At the DFT (PBEsol) level, monoclinic K2MnPt9Si5 (C2) shows an incompressibility of 116 GPa.
At the r2SCAN meta-GGA level, a neutral scandium vacancy in cubic ScIn (Pm-3m) shows a change in total supercell magnetisation on introducing a vacancy of 0.95 μB.
At the r2SCAN meta-GGA level, the (0001) surface of δ-Pd2Al3 (P-3m1) shows a surface energy per unit area of 1.6 J m⁻².
According to HSE06 hybrid DFT, LaO(NO3) (P-62c) has a calculated energy gap of 3.2 eV.
At the r2SCAN meta-GGA level, orthorhombic CaTi2O5 (Pmmn) shows a shear modulus G of 47 GPa and a Young's modulus E of 117 GPa.
At the r2SCAN+U level, monoclinic BiMnO(PO4) (P21/c) shows an E_f of -2.2 eV per atom.
According to DFT (PBEsol), alpha-bismuth trioxide (P21/c) has a ρ_calc of 9.51 g/cm³ and a signed distance to the hull of all other phases (positive above) of -56 meV atom⁻¹. In experiments on it, the density is 9200 kg/m³, or 9.2 g/cm³ (monoclinic).
At the r2SCAN+rVV10 level, triclinic SnNbS3 (P-1) shows a net magnetic moment μ of 0.0 μ_B/atom.
At the r2SCAN+rVV10 level, rhombohedral GaAlGe2TeSe (R3m) shows a ρ_calc of 4.79 g/cm³, a signed distance to the hull of all other phases (positive above) of 19 meV atom⁻¹ and an energy of cohesion of 3.77 eV per atom.
At the r2SCAN meta-GGA level, hydrogen in an interstitial position in trigonal HoRh2P2 (P-3m1) (remark: 4f moments left out) shows a H binding energy (one added atom) of -0.41 eV, a lattice volume expansion due to a single hydrogen interstitial of 3.1 Å3 and a H-induced change in net cell magnetic moment (one atom added) of 0.00 μB.
At the r2SCAN meta-GGA level, trigonal Y3InAs2Te2 (P3m1) shows a volume of 29 A^3/atom.
At the r2SCAN meta-GGA level, the (001) face of tetragonal SrHfN2 (P4/nmm) (remark: on (001), C next to Sr, H to N and Sr) shows an energy barrier for dissociating gaseous CH4 on the surface (r²SCAN) of 0.44 eV, a r2SCAN activation energy for dissociation of adsorbed CH4 of 0.58 eV and an ETS for CH4 dissociation in r2SCAN of 0.44 eV.
At the r2SCAN+rVV10 level, tetragonal Sr4As2O (I4/mmm) shows an E_f of -1.9 eV per atom.
According to r2SCAN+rVV10, cubic KNaInAlF6 (F-43m) has a net magnetic moment μ of 0.0 μ_B/atom.
According to r2SCAN+rVV10, orthorhombic Ti2O3F2 (Cmmm) has a volume of 13 A^3/atom.
According to r2SCAN meta-GGA, tetragonal Ba3GeO5 (P4/mmm) has an E_f of -2.6 eV per atom.